crystal & symmetry & case & functional & remark & ¹⁷⁷Hf HFC principal value A$_{ii}$ (lowest in magnitude) [MHz] & ¹⁷⁷Hf HFC principal value A$_{ii}$ (second largest in magnitude) [MHz] & hafnium-177 hyperfine interaction tensor eigenvalue farthest from zero [MHz] \\
\hline
monoclinic HfO$_2$ & P2$_1$/c, #14 & Nb-on-Hf substitution paired with a vacant O site ($\mathrm{Nb_{Hf}}$–$\mathrm{Va_{O}}$), charge -3, spin 1, on the O site with 3 Hf at a mean 2.08 Å, about C1 symmetry, nucleus: Hf with 6 O at 2.06 to 2.36 Å, 2.87 Å from the atom with the most spin & hybrid DFT (HSE06) & hardly checked against measurements for such a metal; the ground state is unsure; the isotropic part lacks core polarization & -0.74 & -5.09 & -6.04 \\